DFT results

Q: What does r²SCAN+rVV10 shifted to the HSE06 gap give for Cl7 Nb3 Te1 [P-3m1]?
A: The calculated absorption onset relative to the band gap is 0.02 eV, the direct-transition absorption onset at α = 10 × 10⁴ cm⁻¹ is 1.66 eV, the direct optical absorption coefficient α at λ = 589 nm is 0.24 per μm and the ideal solar cell efficiency η (thickness L = 0.5 μm, direct absorption) is 23.6 %.